Within r2SCAN meta-GGA, CaNiSi [P4/nmm] is found to have a lowest optical phonon at the zone centre (negative if imaginary) of 107.8 cm⁻¹. Within DFT-LDA, AGGS (AgGaGeS4) [I-4] is found to have a lowest optical phonon at the zone centre (negative if imaginary) of 67.01 cm⁻¹. Within r2SCAN meta-GGA, Hg4S3Te [R3m] (at the lattice parameters of Cd4S3Te) is found to have a lowest optical phonon at the zone centre (negative if imaginary) of 10.27 cm⁻¹. Within PET-OMat-S (machine-learned potential), Ca4Au4Sb3As [Imm2] is found to have a lowest optical phonon at the zone centre (negative if imaginary) of -43.35 cm⁻¹. Within HSE06+D3(BJ), Lu2S2BrI [Pmm2] is found to have a lowest optical phonon at the zone centre (negative if imaginary) of 43.73 cm⁻¹. Within DFT (PBEsol), HfTi5Mo2Ga4 [C2/m] ((001) biaxial strain, ε = +2.4%) is found to have a lowest optical phonon at the zone centre (negative if imaginary) of 81.14 cm⁻¹. Fe7Ni [Im-3m] was studied in HSE06 hybrid DFT, where its lowest optical phonon at the zone centre (negative if imaginary) equals 87.81 cm⁻¹. Ir2NiCoAl4 [Cmmm] was studied in DFT (PBEsol), where its lowest optical phonon at the zone centre (negative if imaginary) equals 119.0 cm⁻¹, its electron-phonon coupling constant λ equals 0.204 and its electrons' mean free path at 300 K equals 20.31 nm.